Simulation summary

crystal  symmetry  case  functional  remark  isotropic ¹⁷O HFCC [MHz]  uniaxial hyperfine constant b of the oxygen-17 nucleus (A∥ = a + 2b) [MHz]
h-BN  P63/mmc  Al on B's site next to O on N's site, at the measured lattice, charge 0, spin 1/2, about Cs symmetry, nucleus: O with 2 B at 1.43 Å and 1 Al at 1.88 Å, part of the defect, 3.26 Å from the atom with the most spin  r2SCAN on HSE06 geometries  in a test radical the isotropic part was over 25% off the all-electron value  -59.2  -7.07